HSE06 + SOC run on tetragonal BaMg2Ge2 (space group I4/mmm), mobile holes (h⁺) finished: Seebeck coefficient α for a doping density of 1e+18/cm³ at 900 K = -15 uV/K, Seebeck coefficient α for a doping density of 1e+19/cm³ at 900 K = -14 uV/K, Seebeck coefficient α for a doping density of 1e+20/cm³ at 900 K = -9 uV/K, Seebeck coefficient α for a doping density of 1e+21/cm³ at 900 K = 31 uV/K
HSE06 + SOC run on cubic K2Pb2O3 (space group I213), mobile holes (h⁺) finished: Seebeck coefficient α for a doping density of 1e+18/cm³ at 900 K = 490 uV/K, Seebeck coefficient α for a doping density of 1e+19/cm³ at 900 K = 295 uV/K, Seebeck coefficient α for a doping density of 1e+20/cm³ at 900 K = 128 uV/K
r2SCAN + SOC run on tetragonal YInWO6 (space group P42nm), conduction electrons finished: Seebeck coefficient α for a doping density of 1e+18/cm³ at 900 K = -764 uV/K, Seebeck coefficient α for a doping density of 1e+19/cm³ at 900 K = -566 uV/K, Seebeck coefficient α for a doping density of 1e+20/cm³ at 900 K = -367 uV/K, Seebeck coefficient α for a doping density of 1e+21/cm³ at 900 K = -168 uV/K
r2SCAN + SOC run on tetragonal ordered Mg0.25Hg0.25Zn0.5Se (space group I-42m), conduction electrons finished: Seebeck coefficient α for a doping density of 1e+18/cm³ at 900 K = -389 uV/K, Seebeck coefficient α for a doping density of 1e+19/cm³ at 900 K = -202 uV/K, Seebeck coefficient α for a doping density of 1e+20/cm³ at 900 K = -71 uV/K